Simulation summary

[WC] Sr2Cu2Cr2TeS5 (space group Pm), on the lattice of Ba2Cu2Cr2TeS5: net magnetic moment μ = 0.50 Bohr magnetons per atom
[r²SCAN] MnFe5CoNi (space group Immm), +3% biaxial strain in the (001) plane: net magnetic moment μ = 2.40 Bohr magnetons per atom
[GGA-PBEsol] iron diboride (space group P6/mmm): net magnetic moment μ = 0.21 Bohr magnetons per atom
[r²SCAN] HfCoCu4 (space group F-43m): net magnetic moment μ = 0.21 Bohr magnetons per atom